Simulation summary

Formula  Space group  System  Functional  Calculated energy gap [eV]
NiPdGe2  Pmn21  -3% biaxial strain in the (001) plane  DFT-LDA  0.0
MoReS4  Pm, no. 6  uniaxial [100] strain of +1%  PW91  0.0
CuPt-ordered InP0.5As0.5  -  biaxially strained by +1.5% in the (0001) plane  rSCAN  0.2
ordered Ga0.5Al0.5N  R3m, no. 160  -  HSE06@PBE  4.0